First-principles data

Gd in place of Hf at the head-to-tail 90° domain wall on (011) in polar orthorhombic (Pca21) Hf0.5Zr0.5O2, a twin that exchanges b and c, by the operation (a,c,b), cations ordered in planes that alternate along a, charge -1, defect at (0, 0, 0) of the non-polar parent's cell, one defect per 75 Å² of wall, wall moving with oxygen staying in its cation tetrahedron
functional: r²SCAN+rVV10
remark: not checked against measurements; the periodic cell distorts the wall's potential step; the wall slides freely from some places; uncorrected for its images' field, which can attract the wall
overall energy barrier for the domain wall to pass the defect, easier direction: 0.279 eV
E_a for domain-wall motion past the defect (overall, hard direction): 0.359 eV